{"compound": "amorphous In-Ga-Zn oxide (In:Ga:Zn = 2:1:2)", "system": "Ga atom (with a share of the trapped electrons; neighbours O at 1.92, 1.94 and 1.97 Å; nearest metal Zn at 2.41 Å; 1.82 Å from the defect) at an O vacancy holding one H (charge -1; as H on metal; the missing O was bonded to 1 In, 1 Ga and 1 Zn; nearest metals Ga at 1.8 Å, Zn at 1.9 Å, Zn at 2.5 Å, In at 2.7 Å and Ga at 3.6 Å)", "method": "LAK on r²SCAN geometries", "remark": "such values missed their lab check; a learned potential made the glass; it may ionize in a larger cell; metals trap two of the electrons, and in HSE06 such forms are almost never as stable as charge +1", "quadrupole coupling C_Q of ⁷¹Ga [MHz]": -28.5, "field-gradient asymmetry η": 0.41}
{"compound": "cubic cobalt silicide CoSi2", "space_group": "Fm-3m, No. 225", "system": "Cu randomly substituted for Co, 2.9 per 100 lattice sites, or 9% of the Co sites", "method": "GGA-PBEsol", "typical distance from Cu to the nearest Cu [Å]": 3.79, "typical distance from Cu to the nearest Co [Å]": 3.75, "typical distance from Cu to the nearest Si [Å]": 2.35, "typical distance from Co to the nearest Co [Å]": 3.75, "typical distance from Co to the nearest Si [Å]": 2.28, "typical distance from Si to the nearest Si [Å]": 2.63}
{"compound": "bare (110)-oriented W", "system": "band of the antisymmetric Mo-Cl stretch of Cl bonded to Mo and W (one mode per cell) at the reacting site before the step MoCl4* → MoCl3* + Cl* (earlier: MoCl5 dissociates at its bond to Cl), 1.1 nm² cell", "method": "GGA-PBEsol", "mean length of the stretching bonds [Å]": 2.413}
{"compound": "As at the Cu(111)/β-Si3N4(0001) coincidence interface", "system": "substituting on the most compressed Cu site, one solute atom per 0.50 nm², matched at 9:1 surface cells, rotated by 0°, Si3N4 strained by -0.3% and -0.3%", "method": "r²SCAN", "remark": "not checked against measurements; an idealized interface, with no sites tried inside the Si3N4", "segregation energy from a substitutional site in bulk Cu (negative if bound) [eV]": -0.08}
{"compound": "Si", "system": "defect pair of a substitutional Au atom and the vanadium interstitial, charge +1, spin 1/2, about C2v symmetry, nucleus: Si with 4 Si at 2.33 to 2.42 Å and 1 V at 2.47 Å, 2.47 Å from the atom with the most spin, mean of 2 alike", "method": "r²SCAN on HSE06 geometries", "remark": "the ground state is unsure; may be spin-contaminated; rough, as it's sensitive to the k-mesh; the isotropic part lacks core polarization", "isotropic ²⁹Si hyperfine coupling a [MHz]": 45.1, "axial ²⁹Si hyperfine coupling b (A∥ = a + 2b) [MHz]": 2.23}
{"compound": "non-crystalline Ga-Zn oxide of metal composition Ga:Zn = 2:1", "system": "Ga atom (bonded to 4 O; to 5 O without the defect; 2.21 Å from the defect) at an O vacancy holding one H (charge +1; as H on metal; the missing O was bonded to 2 Ga and 2 Zn; nearest metals Ga at 2.2 Å, Zn at 2.4 Å, Ga at 2.4 Å, Zn at 2.6 Å and Ga at 3.5 Å)", "method": "LAK on r²SCAN geometries", "remark": "such values missed their lab check; a learned potential made the glass", "quadrupole coupling C_Q of ⁷¹Ga [MHz]": -17.4}
{"compound": "adsorbate-free Rh (111) facet", "system": "surface Rh atom (bonded to 9 Rh, and to Mo of the adsorbate; 0.1 Å below the adsorbate-free surface's top heavy atom) beside intact adsorbed MoCl5, coverage 1.01 per nm²", "method": "RPBE ΔSCF on r²SCAN+rVV10 geometries", "remark": "its lab check passed, but had no case like this; includes a rearrangement of the slab", "core-level Rh 3d5/2 binding energy (from the Fermi level, calibrated to one measured line) [eV]": 307.10, "core-level Rh 3d5/2 binding-energy shift (relative to the substrate's own line) [eV]": -0.12}
{"compound": "gaseous Hf(NCO)2", "system": "name: bis(isocyanato)hafnium", "method": "G0W0@ωB97X-D3(BJ)//ωB97X-D3(BJ)", "remark": "not checked against measurements", "binding energy of occupied level 1 (counted from the highest, with levels of like energy grouped) [eV]": 7.5, "binding energy of occupied level 2 (counted from the highest, with levels of like energy grouped) [eV]": 11.4, "binding energy of occupied level 3 (counted from the highest, with levels of like energy grouped) [eV]": 11.7, "binding energy of occupied level 4 (counted from the highest, with levels of like energy grouped) [eV]": 15.5, "binding energy of occupied level 5 (counted from the highest, with levels of like energy grouped) [eV]": 16.1, "binding energy of occupied level 6 (counted from the highest, with levels of like energy grouped) [eV]": 17.1}
{"compound": "the reaction Ir(CH2CHCHCH2)(Cp)* → Ir(Cp)* + CH2CHCHCH2* on Ir(211) precovered with 7.7 NH per nm²", "system": "1.82 nm² cell", "method": "harmonic transition-state theory on RPBE//rev-vdW-DF2", "remark": "the barrier may be too high, as the path starts above the reactants' lowest state; may be too fast, as any rise to the separated fragments isn't counted; the reactant is unbound in this method, so this means little", "log10 of the forward rate constant in s⁻¹ (200 °C)": 9.5, "log10 of the forward rate constant in s⁻¹ (300 °C)": 10.1, "log10 of the forward rate constant in s⁻¹ (400 °C)": 10.5}
{"compound": "Se-substituted 2H-WS2 (P63/mmc, 2.08% of S replaced, N_Se = 7.7×10²⁰ cm⁻³)", "system": "bulk layered crystal, periodic array of neutral dopants, at the undoped r2SCAN+rVV10 lattice, no spin-orbit coupling", "method": "LAK on r²SCAN+rVV10 geometries", "remark": "the same calculation in HSE06 missed its lab check", "calculated change in the band gap on doping (between the host-like band edges) [eV]": -0.007}
{"compound": "a (110) superlattice of perovskite SrZrO3 and BaZrO3", "system": "1 and 1 cation planes in turn, stress-free, space group P42/nmc, pseudocubic axes a ≤ b", "method": "GGA-PBEsol", "remark": "the same calculation in PBEsol on the r2SCAN+rVV10 structure missed its lab check; its symmetry isn't settled", "optical permittivity along a": 4.81, "optical permittivity along b": 4.81, "optical permittivity along c": 4.84}
{"compound": "vacancy-compensated Sc-doped Pca2₁ Hf0.5Zr0.5O2, Sc on 12.5% of cation sites and vacancies on 3.12% of O sites", "system": "(111) film at +2% biaxial strain, one quasi-random Hf14Zr14Sc4O62 cell, uniform polarization reversal with oxygen crossing the cation planes, through Pbcm", "method": "GGA-PBEsol", "remark": "not checked against measurements; the polar phase is strongly distorted", "switching barrier [meV per formula unit]": 139.8, "energy of the reversed state relative to the start, with the dopants left in place [meV per formula unit]": -4.3, "spontaneous polarization (half the charge switched along c) [μC/cm²]": 80.8}
{"compound": "3C-SiC", "space_group": "F-43m", "system": "Ru on Si's site, net spin 1 μB at charge +1 and 0 μB at charge 0", "method": "r²SCAN", "remark": "such energies were too low in their lab check", "vertical emission energy if radiative (electron capture at charge +1) [eV]": 0.96, "vertical photoionization energy (electron release from charge 0) [eV]": 1.38, "vertical emission energy if radiative (hole capture at charge 0) [eV]": 0.34, "vertical photoionization energy (hole release from charge +1) [eV]": 0.76}
{"compound": "non-crystalline Ga-Zn oxide of metal composition Ga:Zn = 1:5", "system": "O atom (bonded to 4 Zn; 3.99 Å from the defect) at interstitial H (charge +1; as a hydroxyl; nearest metals Zn at 2.3 Å, Zn at 2.3 Å, Zn at 2.4 Å, Zn at 2.6 Å and Zn at 2.9 Å)", "method": "LAK on r²SCAN geometries", "remark": "such values missed their lab check; a learned potential made the glass", "quadrupole coupling C_Q of ¹⁷O [MHz]": 1.70}
{"compound": "N_Si near the SiO2/Si(001) interface", "system": "2.9 Å into the Si from interface 2, at a site bonded to 4 Si", "method": "HSE", "remark": "one site in one model; this method missed its lab check", "effective correlation energy U (charge 0) [eV]": 0.73}
{"compound": "the aqueous oxidation of the Si-Si bond of SiH2(OH)-SiH3 (a cluster model of silicon) by peracetic acid with HF", "system": "3 further explicit waters, etchant at 1 mol/L, its parts already together, multistep oxidation", "method": "ωB97M-V/C-PCM//B3LYP-D4", "remark": "this method missed its lab check; the change with temperature is unreliable", "log10 of the Eyring rate per bond in s⁻¹ (80 °C, 1 mol/L of preassociated etchant)": -2.1}
{"compound": "F replacing one S atom in isolated 1L pentagonal PdS2", "method": "rev-vdW-DF2", "most stable charge with Fermi level in mid gap [e]": 0.00}
{"compound": "amorphous In-Ga oxide (In:Ga = 2:1)", "system": "O atom (neighbours Ga at 1.82 Å (which has 4 O), In at 2.07 Å (6 O), In at 2.19 Å (5 O)), defect-free, quenched sample 4, rearranged to a lower form, 1 eV broadening, energy scale calibrated to ZnO's measured peak", "method": "LAK with a full core hole on r²SCAN geometries", "remark": "such values missed their lab check; a learned potential made the glass", "onset of the O K-edge absorption (where the cross-section reaches 0.25 Mb) [eV]": 532.05, "centroid of the O K-edge absorption (over 528 to 548 eV) [eV]": 538.46, "peak energy of the O K-edge absorption (1st of 4 peaks) [eV]": 533.5, "peak energy of the O K-edge absorption (2nd of 4 peaks) [eV]": 536.0, "peak energy of the O K-edge absorption (3rd of 4 peaks) [eV]": 538.7, "peak energy of the O K-edge absorption (4th of 4 peaks) [eV]": 543.9}
{"compound": "amorphous CaMgSi2O6", "system": "reaction Ca-O + H2 → Ca-H + H-O of one molecule with one Ca-O bond, at one 2.45 Å bond picked for a low product, with the attacked Ca bonded to 5 O, and the leaving O to 1 Si, 1 Mg and 1 Ca at angles of 98° and 137° to the bond", "method": "r²SCAN+rVV10", "remark": "barely checked against measurements; a learned potential made the glass; other bonds change too; probably about 0.2 eV too low, to judge by coupled cluster on molecules; the search is unsure in glasses with a metal; includes the molecule's move from another atom, where it may react more easily", "activation barrier (from the molecule's lowest state beside the bond) [eV]": 0.96}
{"compound": "amorphous In-Zn oxide (In:Zn = 2:1)", "system": "O atom (neighbours In at 2.06 Å (which has 5 O), In at 2.12 Å (5 O), In at 2.20 Å (6 O); 2.85 Å from the defect) at interstitial H (charge -1; as H on metal; nearest metals In at 2.0 Å, In at 2.1 Å, In at 2.8 Å, In at 3.0 Å and Zn at 3.0 Å)", "method": "LAK ΔSCF on r²SCAN geometries", "remark": "not checked against measurements; a learned potential made the glass; usually not the lowest form at this charge; includes a lasting rearrangement of the glass; without the cell's charged background, about 0.2 eV higher per unit of positive charge", "core-level O 1s binding-energy shift (relative to its element's mean in the defect-free film) [eV]": -0.43}
{"compound": "amorphous InGaZnO4 (cooled at 3 K/ps)", "system": "O atom (bonded to 2 In, 1 Ga and 1 Zn at 1.92 to 2.52 Å), defect-free, quenched sample 6", "method": "r²SCAN with semicore states", "remark": "such values missed their lab check; a learned potential made the glass", "quadrupole coupling C_Q of ¹⁷O [MHz]": -2.41}
{"compound": "Al2O3(0001) (α phase, clean surface)", "system": "C atom (bonded to 3 H and B; C-B 1.62 Å) of intact adsorbed BMe3, coverage 0.73 per nm²", "method": "r²SCAN ΔSCF on r²SCAN+rVV10 geometries", "remark": "its lab check passed, but had no case like this", "core-level C 1s binding energy (from the vacuum level of the adsorbate-free surface, calibrated to one measured line) [eV]": 288.50}
{"compound": "non-crystalline In–Ga–Zn oxide with [In]:[Ga]:[Zn] = 1:4:1", "system": "Ga atom (bonded to 5 O; 3.49 Å from the defect) at an O vacancy holding two H (charge +2; as one H on metal and a hydroxyl; the missing O was bonded to 3 Ga and 1 Zn; nearest metals Ga at 1.8 Å, Ga at 2.0 Å, Ga at 2.4 Å, Zn at 2.7 Å and Ga at 3.5 Å)", "method": "r²SCAN", "remark": "not checked against measurements; a learned potential made the glass; without the cell's charged background, about 0.2 eV higher per unit of positive charge; with the core hole its sign may differ", "initial-state Ga 1s binding-energy shift (relative to its element's mean in the defect-free film) [eV]": -0.20, "initial-state Ga 1s binding-energy shift (relative to the same atom without the defect) [eV]": 0.06}
{"compound": "interstitial hydrogen in amorphous indium tin oxide (In:Sn = 5:1)", "system": "155-atom sample no. 5", "method": "DD-PBE0", "remark": "a learned potential made the glass; not checked against measurements", "transition level below conduction band (+1/-1, between each charge's most stable site, counting only the hydride at -1) [eV]": -1.35, "transition level below conduction band (+1/-1, between each charge's most stable site) [eV]": -0.99}
{"compound": "wurtzite GaN", "space_group": "P63mc", "system": "Li on Ga's site next to Si on Ga's site, charge 0, spin 1/2, about Cs symmetry, nucleus: N with 4 Ga at 1.95 Å, 3.0 Å from the atom with the most spin", "method": "HSE", "net p spin on the atom (in its PAW sphere) [electrons]": 0.033}
{"compound": "the aqueous cleavage of the Si-C bond of Si(OSiH3)2(OH)-CH3 (a cluster model of a low-k organosilicate) by NH2O⁻", "system": "3 further explicit waters, etchant at 1 mol/L, associative path", "method": "ωB97M-V/SMD//B3LYP-D4", "remark": "this method missed its lab check; B3LYP-D4 and ωB97M-V disagree, so the saddle may be misplaced", "Gibbs energy barrier at 25 °C (largest rise from the reactants or any minimum reached first) [kJ/mol]": 146.6, "log10 of the Eyring rate per bond in s⁻¹ (25 °C, 1 mol/L of etchant)": -12.9, "log10 of the second-order Eyring rate constant per bond in L mol⁻¹ s⁻¹ (25 °C, dilute limit)": -9.6}
{"compound": "non-crystalline In–Ga–Zn oxide with [In]:[Ga]:[Zn] = 2:1:3", "system": "O atom (of a hydroxyl; neighbours Zn at 2.07 Å (which has 5 O), In at 2.23 Å (6 O), In at 2.30 Å (6 O); H at 0.986 Å; 0.99 Å from the defect) at interstitial H (charge +1; as a hydroxyl; nearest metals In at 2.3 Å, Zn at 2.5 Å, In at 2.6 Å, Zn at 3.0 Å and In at 3.1 Å), 1 eV broadening, energy scale calibrated to ZnO's measured peak", "method": "r²SCAN with half a core hole", "remark": "such values missed their lab check; a learned potential made the glass", "onset of the O K-edge absorption (where the cross-section reaches 0.25 Mb) [eV]": 533.74, "centroid of the O K-edge absorption (over 528 to 548 eV) [eV]": 539.69, "peak energy of the O K-edge absorption (1st of 2 peaks) [eV]": 536.1, "peak energy of the O K-edge absorption (2nd of 2 peaks) [eV]": 540.3}
{"compound": "non-crystalline In-Ga oxide of metal composition In:Ga = 3:1", "system": "In atom (with a share of the trapped electrons; neighbours O at 2.14, 2.16, 2.33 and 2.48 Å; nearest metal In at 2.90 Å; 4.56 Å from the defect) at interstitial H (charge -1; as a hydroxyl; nearest metals Ga at 2.4 Å, In at 2.4 Å, In at 2.5 Å, In at 2.7 Å and In at 3.5 Å)", "method": "r²SCAN", "remark": "a learned potential made the glass; metals trap two of the electrons, and in HSE06 such forms are almost never as stable as charge +1; includes a lasting rearrangement of the glass", "gain of s electrons in the atom's sphere (relative to the same atom without the defect)": 0.21}
{"compound": "non-crystalline In–Ga–Zn oxide with [In]:[Ga]:[Zn] = 1:1:2", "system": "O atom (neighbours Ga at 1.83 Å (which has 4 O), Zn at 1.89 Å (3 O), In at 2.11 Å (5 O); 3.67 Å from the defect) at an O vacancy (charge +2; the missing O was bonded to 1 In and 2 Zn; nearest metals Zn at 2.0 Å, Zn at 2.4 Å, In at 2.7 Å, Ga at 3.1 Å and Ga at 3.5 Å)", "method": "r²SCAN with half a core hole", "remark": "such values missed their lab check; a learned potential made the glass", "shift of the onset of the O K-edge absorption (relative to the same atom without the defect) [eV]": -0.04, "shift of the centroid of the O K-edge absorption (relative to the same atom without the defect) [eV]": 0.66}
{"compound": "interstitial hydrogen in amorphous tin zinc oxide (Sn:Zn = 1:2)", "method": "DD-PBE0", "remark": "a learned potential made the glass; not checked against measurements; some of its traps are shallow in r2SCAN, and may ionise in a larger cell", "standard deviation over sites of the transition level (+1/-1) [eV]": 0.26, "standard deviation over sites of the transition level (+1/-1, after any downhill hop at each charge) [eV]": 0.24, "standard deviation over sites of the transition level (+1/-1, counting only the hydride at -1) [eV]": 0.26}
{"compound": "monoclinic ZrO2", "space_group": "P21/c", "system": "Te on O's site, charge +1, spin 1/2, on the O site with 3 Zr at a mean 2.09 Å, about C1 symmetry, nucleus: O with 4 Zr at 2.09 to 2.38 Å, 2.87 Å from the atom with the most spin", "method": "PBEsol on HSE06 geometries", "remark": "this charge is never the stable one", "isotropic ¹⁷O hyperfine coupling a [MHz]": -7.01, "axial ¹⁷O hyperfine coupling b (A∥ = a + 2b) [MHz]": -1.78, "quadrupole coupling eQVzz/h of ¹⁷O [MHz]": -1.06, "net spin on the atom (in its Voronoi cell) [electrons]": 0.014}
{"compound": "orthorhombic hafnium oxide HfO2", "space_group": "Pca2_1, No. 29", "system": "defect pair of Si at the Hf position and Y at the Hf position, charge 0, spin 1/2, about C1 symmetry, nucleus: Hf with 7 O at 2.03 to 2.37 Å, 2.05 Å from the atom with the most spin", "method": "r²SCAN on HSE06 geometries", "remark": "a lower, rearranged state exists; the electron may be partly the host's own", "net spin on the atom (in its Voronoi cell) [electrons]": -0.007}